Calculated properties

Q: What does HISS give for Ca3Ag2Ga (P4/mmm)?
A: The density of states within about 0.2 eV of the Fermi level is 0.530 states/eV per atom, the shear modulus (Hill average) is 20.03 GPa, the Young's modulus (Hill average) is 50.46 GPa, the elastic constant C13 is 27.66 GPa, the elastic constant C44 is 27.03 GPa and the Poisson's ratio (Hill average) is 0.260.

Q: What does r2SCAN+SOC give for AgZrPd2 (P63/mmc)?
A: The density of states within about 0.2 eV of the Fermi level is 0.466 states/eV per atom.

Q: What does DFT-PBEsol give for W2Co3PtNi2 (Pmm2) (uniaxial strain ∥ [001]: -0.75%)?
A: The density of states within about 0.2 eV of the Fermi level is 0.797 states/eV per atom, the energy relative to the unstrained cell is 0.630 meV/atom and the uniaxial stress, positive in tension is -2.059 GPa.

Task: estimate the rev-vdW-DF2 result for NbPt2Se4Te2 (Cm) (+1% uniaxial strain along [010], other dimensions held).
Answer: density of states within about 0.2 eV of the Fermi level 0.486 states/eV per atom, energy relative to the unstrained cell 0.838 meV/atom and uniaxial stress, positive in tension 1.176 GPa

Q: What does DFT-PBEsol give for NbRu8 (I4/mmm)?
A: The density of states within about 0.2 eV of the Fermi level is 1.128 states/eV per atom.

Task: estimate the HISS result for Ru2Mn (P-3m1) (on the lattice of Fe2Mn).
Answer: density of states within about 0.2 eV of the Fermi level 0.568 states/eV per atom, spin polarisation near the Fermi level -32.32 % and largest spin moment on one atom 3.459 μB

Task: estimate the DFT-HSE06 result for In3S4 (P-43m).
Answer: density of states within about 0.2 eV of the Fermi level 0.301 states/eV per atom and energy relative to the Fd-3m structure 41.98 meV/atom

Q: What does DFT-r2SCAN give for LaLuMn2Al6 (Fm-3m)?
A: The density of states within about 0.2 eV of the Fermi level is 0.312 states/eV per atom, the shear modulus (Hill average) is 50.43 GPa, the Young's modulus (Hill average) is 128.1 GPa, the elastic constant C11 is 250.1 GPa, the elastic constant C12 is 14.24 GPa and the elastic constant C44 is 26.16 GPa.

Q: What does DFT-HSE06 give for PbMn2S6 (P-31m) (remark: not the ground state)?
A: The density of states within about 0.2 eV of the Fermi level is 0.275 states/eV per atom, the spin polarisation near the Fermi level is 63.51 % and the largest spin moment on one atom is 3.502 μB.

Task: estimate the BEEF-vdW result for Mg4PdAu2 (R-3m).
Answer: density of states within about 0.2 eV of the Fermi level 0.339 states/eV per atom

Q: What does DFT-HSE06 give for La2Sc4Bi2S (Cm)?
A: The density of states within about 0.2 eV of the Fermi level is 0.697 states/eV per atom.

Task: estimate the DFT-PBEsol result for Hf2Ti2NbN5 (R-3m).
Answer: density of states within about 0.2 eV of the Fermi level 0.348 states/eV per atom, shear modulus (Hill average) 170.2 GPa, Young's modulus (Hill average) 426.7 GPa, elastic constant C11 493.7 GPa, elastic constant C12 156.9 GPa and elastic constant C13 208.5 GPa

Q: What does DFT-r2SCAN give for MnCo3Pd (Imm2) (under biaxial strain of -3.6% in the (010) plane)?
A: The density of states within about 0.2 eV of the Fermi level is 0.780 states/eV per atom, the spin polarisation near the Fermi level is -55.92 % and the largest spin moment on one atom is 3.228 μB.

Task: estimate the rSCAN result for LaNiCuSi2 (P4/nmm).
Answer: density of states within about 0.2 eV of the Fermi level 0.368 states/eV per atom

Task: estimate the DFT-PBEsol result for NiIr7 (I4/mmm) (lattice fixed to that of NiCu7).
Answer: density of states within about 0.2 eV of the Fermi level 0.846 states/eV per atom, shear modulus (Hill average) 395.8 GPa, Young's modulus (Hill average) 1035 GPa, elastic constant C11 1256 GPa, elastic constant C12 713.6 GPa and elastic constant C13 718.8 GPa

Task: estimate the DFT-PBEsol result for Pt2Ni3Sn4 (P3m1).
Answer: density of states within about 0.2 eV of the Fermi level 0.456 states/eV per atom, shear modulus (Hill average) 56.62 GPa, Young's modulus (Hill average) 150.1 GPa, elastic constant C11 212.6 GPa, elastic constant C12 125.1 GPa and elastic constant C13 87.30 GPa